Computed values

r2SCAN meta-GGA gives an O atom (bonded to 3 In and 1 Ga at 1.97 to 2.31 Å) in InGaZnO4 in a low-density amorphous state at 4.75 g/cm³ (defect-free, quenched sample 7) (remark: such values missed their lab check; a learned potential made the glass) a quadrupole coupling C_Q of ¹⁷O of 2.15 MHz and a field-gradient asymmetry η of 0.84.